| Formula | Space group | Functional | Result |
|---|---|---|---|
| LiMn2F7 | C2/c | r2SCAN+U | distance between the nearest manganese and fluorine atoms 1.83 Å; distance between the nearest lithium and fluorine atoms 2.03 Å |
| Ta2Ru3Sn | Pmmm | DFT-r2SCAN | distance between the nearest tantalum and ruthenium atoms 2.72 Å; distance between the nearest ruthenium and tin atoms 2.79 Å |